DFT results

When the (10-10) face of Ta₂HfC₃ in P-3m1 (8.3 Å thick film) is calculated with WC, the vacuum work function is 4.2 eV.
We ran PBEsol on a neutral W-on-Mo antisite (site 2 of 2) in WMoN2 in Cm (24-atom cell) and found that its DOS near E_F (about ±0.4 eV) is 0.520 states/eV per atom.
When a neutral As-on-Sb antisite in Ga4SbAs3 in P-43m (32-atom cell, from the pure elements) is calculated with PBE, the E_f is -0.5 eV.
We ran PBEsol+D3(BJ) on a 2D sheet of AsSbI₆ in R3 (1L nanosheet) and found that its orientationally averaged effective hole mass (harmonic average) is 1.162 m_e.
When the V_{Sb} (q = 0) defect in a sheet of BiSbSeTe₂ (calculated in a cell of 35 atoms) is calculated with PBE, the total magnetization of the cell is 0.937 Bohr magnetons and the largest single-site spin moment (m_max) is 0.039 Bohr magnetons.
We ran LDA on the Sb_{Se} defect in SnSSe in P3m1 (doped at 1 in 9, biaxially strained by -1.2% in the (0001) plane) (remark: doubtful) and found that its total magnetization of the cell is 0.000 Bohr magnetons and its largest single-site spin moment (m_max) is 0.000 Bohr magnetons.
When the Cd_{In} defect in chalcopyrite copper indium diselenide (site fraction 1/8) is calculated with r2SCAN, the cell parameter a is 5.785 Å, the unit-cell parameter c is 11.72 Å, the average bond length at the dopant site (4 nearest neighbors) is 2.642 Å and the relative change in volume per atom is -0.288 %.
When the V_{Si} (q = 0) defect (next to 5 Si, 3 Ta and 2 W) in W₂TaSi₆ in C2/m (27-atom supercell, elemental reference states) is calculated with PBEsol, the E_f is 3.2 eV.
When a (100)-oriented film of SnSb (tin antimonide) (thickness ~9 Å, Pb replacing the outermost Sn atoms) is calculated with LDA, the DOS near E_F (about ±0.2 eV) is 0.404 states/eV per atom.
When the (100) face of SnCoAg₂ in P4/nmm (6.1 Å thick film) is calculated with optB88-vdW, the vacuum work function is 4.6 eV.
We ran PBE+D3(BJ) on a 2D sheet of SnZrS₄ in P2/m (1L nanosheet) and found that its cleavage energy is 0.4 J/m2.
We ran PBEsol on the (111) face of Li₃As (lithium arsenide) in Pm-3m (11.4 Å thick film) and found that its computed band-gap energy is 0.0 eV.
We ran LDA on the Liᵢ (q = 0) defect in tetragonal zirconia (calculated in a cell of 24 atoms) and found that its maximum change in position of a host atom is 0.235 Å.
When the (11-20) surface of MgCdTe2 in P3m1 (9.2 Å film) is calculated with CHGNet 0.3.0 (machine-learned potential), the γ_surf is 0.1 J/m2.
We ran PBE+D3(BJ) on the (100) face of CdPbSe₂ in Pmn2₁ (8.1 Å thick film) and found that its computed band-gap energy is 1.2 eV.
We ran PBE on the (010) surface of TiMo in Cmmm (9.3 Å film) and found that its γ_surf is 2.2 J/m2.
When W₂TiHfO₈ in P1 is calculated with LAK (remark: doubtful: it includes the strain energy of another functional's geometry), the mixing energy relative to HfWO₄ and TiWO₄ in the Pc structure is 2.835 meV per atom.
We ran rSCAN on Al₂LuLaO₆ in R3 (remark: doubtful) and found that its orientationally averaged effective hole mass (harmonic average) is 1.700 m_e.
When the (11-20) face of Ga₂PAs in P3m1 (5.9 Å thick film) is calculated with PBEsol, the γ_surf is 0.7 J/m2.
When the V_{Al} (q = 0) defect in Al₄CoIr in P4/mmm (calculated in a cell of 24 atoms) is calculated with PBE, the DOS near E_F (about ±0.4 eV) is 0.385 states/eV per atom.
When the As_{Ge} defect in SnSiGe₂ in P-4m2 (site fraction 1/16) is calculated with r²SCAN+SOC (remark: doubtful: it includes the strain energy of another functional's geometry), the substitution energy E_sub is 0.4 eV.
When the (111) surface of TaRu3 in Pm-3m (8.9 Å film) is calculated with r2SCAN, the vacuum work function is 4.7 eV.
When ZrWS₃Se in P3m1 is calculated with r²SCAN+D3(BJ), the DOS near E_F (about ±0.4 eV) is 0.193 states/eV per atom.
When the Sc_{Ta} defect in Ta (tantalum) in Im-3m (site fraction 1/32) is calculated with r2SCAN, the cell parameter a is 3.316 Å, the average bond length at the dopant site (8 nearest neighbors) is 2.929 Å and the relative change in volume per atom is 0.676 %.
We ran rVV10 on the V_{S} (q = 0) defect (site 2 of 2) in Al₄TeSeS₂ in P3m1 (72-atom supercell, elemental reference states) and found that its E_f is 4.1 eV.
When Sc2TaNbN4O2 in Amm2 is calculated with revPBE (remark: doubtful), the electron band mass is 0.44 m_e.
We ran r²SCAN+D3(BJ)-ATM on the (110) face of rutile germanium dioxide (15.7 Å thick film) and found that its ionization energy is 8.1 eV.
We ran r2SCAN on Rb2SnBr2Cl4 in I4/mmm (remark: doubtful: it includes the strain energy of another functional's geometry) and found that its mixing energy relative to Rb₂SnBr₆ and Rb₂SnCl₆ in the Fm-3m structure is 4.258 meV per atom.
When the (010) surface of ZrTiNiSi3 in Amm2 (3.7 Å film) is calculated with r2SCAN, the vacuum work function is 4.2 eV.
We ran PBEsol on NbTaP₂ in Pmm2 and found that its cell volume per atom is 16 Å³/atom.
When the (11-20) face of Al₇Ni in P-6m2 (5.7 Å thick film) is calculated with PBE (remark: doubtful), the DOS near E_F (about ±0.2 eV) is 0.446 states/eV per atom.
We ran LDA on the (110) face of LiI (lithium iodide) in Fm-3m (4.2 Å thick film) (remark: doubtful: it includes the strain energy of another functional's geometry) and found that its γ_surf is 0.2 J/m2.